DFT results

We ran TASK on O-deficient site (V_O) with added N close to the a-HfO2/a-SiO2 interface (at a depth of 2.0 Å in amorphous HfO2 from interface 1) (remark: one site in one model; a metastable level in HSE06; the glass itself may hold the carrier; includes a wider rearrangement of the stack; the same calculation in HSE06 missed its lab check) and found that its transition level above valence band of amorphous HfO2 (+3/+2) is 0.62 eV.
When O_i near the a-HfO2/a-Al2O3 interface (site in a-Al2O3 at 5.1 Å from interface no. 2, bound to 2 O in the +2 state and to 3 Al in the -2 state) is calculated with HISS (remark: one site in one model; includes a wider rearrangement of the stack; the defect moves or rebonds away from this site; not converged with the cell's size; the same calculation in HSE06 missed its lab check), the transition level above valence band of amorphous HfO2 (0/-2) is 1.71 eV.